{"formula": "rhombohedral NbTa₂C₂", "sg": "R3̄m", "case": "at the lattice parameters of NbV₂C₂", "xc": "PET-OMAD-S (machine-learned potential)", "softest optical mode frequency at q = 0 (negative if unstable) [1/cm]": 122.1}
{"formula": "Hf5S3Se5Te2", "sg": "P3m1", "case": "+3% biaxial strain in the (0001) plane", "xc": "r2SCAN+D3(BJ)", "relative change in the (0001) interplanar spacing [%]": -1.475}